Compound & System & Theory & Remark & I$_{IR}$ per cell (E ⊥ surface) [km/mol] \\
\hline
hydroxylated α-cristobalite SiO$_{2}$(101) (single silanols, 4.9 OH/nm²) & band of the torsion of OH bonded to Si (2 modes per cell) at the reacting site before the step Hf-O-H* + HfCl4 → Hf-O-HfCl3* + HCl (earlier: HfCl4 binds at O-H and loses Cl as HCl, then H2O replaces the grafted group's Cl with OH, releasing HCl (three times)), 1.6 nm² surface cell & PBEsol & not checked against measurements & 34 \\